DFT results

- alpha-quartz silica (space group P3221, No. 154), C–vacancy complex (C_Si–Vac_Si), charge -3, spin 1/2, about C1 symmetry, nucleus: O with 1 Si at 1.58 Å, 2.26 Å from the atom with the most spin: PBEsol on HSE06 geometries (remark: HSE06, which gave the structure, may spread the hole too far) ¹⁷O isotropic hyperfine coupling constant -113 MHz, anisotropic ¹⁷O hyperfine coupling constant b (A∥ = a + 2b) -56.5 MHz, oxygen-17 quadrupole coupling constant (QCC) -5.85 MHz, Voronoi spin population of the atom 0.380 electrons
- monoclinic hafnium oxide (space group P21/c, No. 14), Co substitutional on Hf (Co_Hf), charge -2, spin 3/2, about C1 symmetry, nucleus: O with 3 Hf at 2.09 to 2.20 Å and 1 Co at 2.27 Å, 2.27 Å from the atom with the most spin: DD-PBE0 on HSE06 geometries ¹⁷O isotropic hyperfine coupling constant -8.58 MHz, anisotropic ¹⁷O hyperfine coupling constant b (A∥ = a + 2b) -2.36 MHz, oxygen-17 quadrupole coupling constant (QCC) 0.34 MHz, Voronoi spin population of the atom 0.030 electrons